{"formula": "silver indium ditelluride", "sg": "#33", "case": "(010) surface, 13.6 Å thin film", "xc": "HSE06 hybrid DFT", "surface energy [J/m2]": 0.22}
{"formula": "CdZn4S5", "sg": "Imm2", "case": "(100) surface, 5.8 Å film", "xc": "HSEsol", "remark": "doubtful: it includes the strain energy of another functional's geometry", "surface energy [J/m2]": 0.54}
{"formula": "Mn2ZrWO8", "sg": "Cmmm", "case": "(100) surface, 9.7 Å film", "xc": "DFT (PBEsol)", "remark": "not the ground state", "surface energy [J/m2]": 1.22}
{"formula": "Pd4BiAs3", "sg": "Imm2", "case": "(010) surface, 6.0 Å film", "xc": "HSE12s", "remark": "doubtful: it includes the strain energy of another functional's geometry", "surface energy [J/m2]": 1.00}
{"formula": "Ni4Ta3", "sg": "#139", "case": "(100) surface, 7.8 Å thin film", "xc": "r2SCAN+rVV10", "remark": "doubtful: it includes the strain energy of another functional's geometry", "surface energy [J/m2]": 3.44}
{"formula": "AgScSn", "sg": "#187", "case": "(11-20) surface, 4.7 Å thin film", "xc": "SevenNet-0 (machine-learned potential)", "surface energy [J/m2]": 0.91}
{"formula": "Mg2CdS3", "sg": "Fdd2", "case": "(010) surface, 6.0 Å film", "xc": "r2SCAN meta-GGA", "surface energy [J/m2]": 0.61}
{"formula": "BeSTe2Zn2", "sg": "#186", "case": "(10-10) surface, 10.4 Å thin film", "xc": "SOGGA", "surface energy [J/m2]": 0.28}
{"formula": "IrRhCoAl3", "sg": "P4mm", "case": "(110) surface, 8.3 Å film", "xc": "DFT (PBEsol)", "surface energy [J/m2]": 2.26}
{"formula": "Cl2CuK", "sg": "#166", "case": "(11-20) surface, 9.7 Å thin film", "xc": "PBEsol+D3(BJ)", "remark": "doubtful: it includes the strain energy of another functional's geometry", "surface energy [J/m2]": 0.19}
{"formula": "Al2Ca3Ge4", "sg": "#12", "case": "(110) surface, 3.8 Å thin film", "xc": "r2SCAN meta-GGA", "surface energy [J/m2]": 0.91}
{"formula": "O5Sr2Zn3", "sg": "#71", "case": "(010) surface, 4.2 Å thin film", "xc": "HSE06 hybrid DFT", "surface energy [J/m2]": 0.69}
{"formula": "MoTa5W6", "sg": "#71", "case": "(001) surface, 20.3 Å thin film", "xc": "DFT-LDA", "remark": "doubtful: it includes the strain energy of another functional's geometry", "surface energy [J/m2]": 3.55}
{"formula": "Pt5Rh", "sg": "#65", "case": "(100) surface, 7.8 Å thin film", "xc": "HSE06 hybrid DFT", "remark": "doubtful: it includes the strain energy of another functional's geometry", "surface energy [J/m2]": 2.04}
{"formula": "IrPtSi", "sg": "#216", "case": "(110) surface, 6.0 Å thin film", "xc": "r2SCAN meta-GGA", "surface energy [J/m2]": 2.24}
{"formula": "BiMgRb", "sg": "#129", "case": "(100) surface, 7.4 Å thin film", "xc": "DFT-LDA", "remark": "doubtful: it includes the strain energy of another functional's geometry", "surface energy [J/m2]": 0.48}
{"formula": "B2CoFe2", "sg": "#127", "case": "(101) surface, 7.6 Å thin film", "xc": "HSE06 hybrid DFT", "remark": "doubtful: it includes the strain energy of another functional's geometry", "surface energy [J/m2]": 3.00}
{"formula": "Ca2GaPd6", "sg": "#12", "case": "(001) surface, 5.9 Å thin film", "xc": "DFT (PBEsol)", "surface energy [J/m2]": 1.10}
{"formula": "Mg2YAu", "sg": "Cmcm", "case": "(001) surface, 12.0 Å film", "xc": "BEEF-vdW", "remark": "doubtful: it includes the strain energy of another functional's geometry", "surface energy [J/m2]": 0.99}
{"formula": "La3Au4Sn2", "sg": "C2/m", "case": "(010) surface, 7.0 Å film", "xc": "HSE03", "remark": "doubtful: it includes the strain energy of another functional's geometry", "surface energy [J/m2]": 1.09}
{"formula": "RhSc3", "sg": "#62", "case": "(010) surface, 12.6 Å thin film", "xc": "r2SCAN meta-GGA", "surface energy [J/m2]": 1.35}
{"formula": "Hf2WTiC4", "sg": "R3m", "case": "(11-20) surface, 4.7 Å film", "xc": "PET-OMat-S (machine-learned potential)", "surface energy [J/m2]": 3.20}
{"formula": "CN4Nb4Ta", "sg": "#107", "case": "(110) surface, 8.8 Å thin film", "xc": "SevenNet-l3i5 (machine-learned potential)", "surface energy [J/m2]": 1.09}
{"formula": "Hf3RhS6", "sg": "#148", "case": "(11-20) surface, 6.1 Å thin film", "xc": "HSE03", "remark": "doubtful: it includes the strain energy of another functional's geometry", "surface energy [J/m2]": 0.59}
{"formula": "Ni4Sn2Sr", "sg": "#140", "case": "(101) surface, 5.5 Å thin film", "xc": "SevenNet-l3i5 (machine-learned potential)", "surface energy [J/m2]": 0.97}
{"formula": "CuNiPd", "sg": "#107", "case": "(110) surface, 7.5 Å thin film", "xc": "HSE06 hybrid DFT", "remark": "doubtful: it includes the strain energy of another functional's geometry", "surface energy [J/m2]": 1.06}
{"formula": "MnRhP", "sg": "Pnma", "case": "(001) surface, 3.5 Å film", "xc": "r2SCAN meta-GGA", "surface energy [J/m2]": 1.41}
{"formula": "Cu2La3Zn", "sg": "#123", "case": "(110) surface, 10.3 Å thin film", "xc": "r2SCAN meta-GGA", "surface energy [J/m2]": 0.81}
{"formula": "BaGaPt", "sg": "#129", "case": "(100) surface, 9.3 Å thin film", "xc": "SevenNet-l3i5 (machine-learned potential)", "surface energy [J/m2]": 0.52}
{"formula": "Sc8AgGa2", "sg": "C2/m", "case": "(110) surface, 13.3 Å film", "xc": "DFT (PBEsol)", "surface energy [J/m2]": 1.48}
{"formula": "AuNiPdTi", "sg": "#119", "case": "(100) surface, 5.8 Å thin film", "xc": "MS-B86bl", "remark": "doubtful: it includes the strain energy of another functional's geometry", "surface energy [J/m2]": 2.12}
{"formula": "Mo3NbTi2", "sg": "#38", "case": "(010) surface, 6.5 Å thin film", "xc": "PET-OMat-S (machine-learned potential)", "surface energy [J/m2]": 2.26}